DFT results

## pristine monoclinic HfO2(001), surface Hf atom (bonded to 5 O, and to S of the adsorbate; 0.8 Å below the adsorbate-free surface's top heavy atom) beside intact adsorbed H2S, at a coverage of 0.95/nm²
r²SCAN on r²SCAN+rVV10 geometries results
remark: the surface is metastable, as it has a lower form; at best metastable, as a reacted form is lower
ground-state q_Bader(Hf): 2.57 e
Bader atomic charge q(Hf) in the core-hole final state, hole charge counted: 2.68 e